Calculations on Ga_Al near the Al2O3/GaN(0001) interface (4.8 Å deep in a-Al2O3 on Ga-face GaN (0001), interface 1, 4 O neighbours) with r2SCAN (remark: one site in one model; one charge is only metastable; the same calculation in HSE06 missed its lab check) yield an energy of the -1/-2 transition level relative to the valence-band edge of GaN of 2.51 eV.